Calculations on CdHgMgSe4Zn (Aem2) with LDA (remark: doubtful: it includes the strain energy of another functional's geometry) yield a ΔE_mix vs. Pmm2 CdHgZn2Se4 and Pmm2 CdHgMg2Se4 of -0.220 meV atom⁻¹. With LDA, we obtain for Cd2Hg2MgSe8Zn3 (Cm) (remark: doubtful: it includes the strain energy of another functional's geometry) a ΔE_mix vs. Pmm2 CdHgZn2Se4 and Pmm2 CdHgMg2Se4 of 1.362 meV atom⁻¹.